DFT results

Task: estimate the HSE06 hybrid DFT result for La on Hf's site next to N on O's site in monoclinic HfO2 (P21/c) (charge -1, spin 1/2, on the O site with 4 Hf at a mean 2.20 Å, about C1 symmetry, nucleus: La with 6 O at 2.23 to 2.44 Å and 1 N at 2.42 Å, part of the defect, 2.42 Å from the atom with the most spin) (remark: this charge is never the stable one).
Answer: net spin on the atom (in its Voronoi cell) 0.053 electrons, net s spin on the atom (in its PAW sphere) 0.005 electrons, net p spin on the atom (in its PAW sphere) 0.029 electrons, net d spin on the atom (in its PAW sphere) 0.014 electrons and net f spin on the atom (in its PAW sphere) 0.007 electrons